Simulation summary

DFT (PBEsol) predicts that Sr2PdAg (space group P21/m) has a formation energy of -0.42 eV per atom.